HSE06 on r2SCAN geometries gives oxygen on the nitrogen sublattice at a threading screw dislocation with b = [0001] in aluminum nitride (space group P6_3mc, #186) (b = [0001], u = [0001], lowest-energy core of those found, linear defect density 1/(10.0 Å)) (remark: not checked against measurements) a most stable charge state at the dislocation core with the Fermi level at mid-gap of 1 e, a stable q (bulk site, EF − EV = Eg/2) of 1 e, a +1/-1 charge-state transition energy at the dislocation core, referenced to the bulk valence band edge of 3.35 eV and a charge transition level ε(+1/-1) in the bulk, relative to the VBM of 5.13 eV.